[DFT-HSE06] Zn2Al2O5 (P63/mmc), at 8 GPa: calculated min. direct gap = 4.052 eV
[DFT-PBEsol] La2RuAlO6 (I4/m), -1% biaxial strain in the (001) plane: volume per atom = 11.3 Å^3/atom